When the rubidium copper magnesium sulfide RbCuMgS2 (space group Cmme, #67) is calculated with r²SCAN+rVV10, the Cu quadrupolar coupling constant CQ (absolute value) is 60.0 MHz, the Cu NQR frequency ν_NQR (highest line) is 30.6 MHz, the EFG Vzz (Mg) is 0.82 ×10²¹ V/m², the asymmetry parameter η of the Mg EFG tensor is 0.36, the Mg quadrupolar coupling constant CQ (absolute value) is 3.96 MHz and the Mg NQR frequency ν_NQR (highest line) is 1.16 MHz.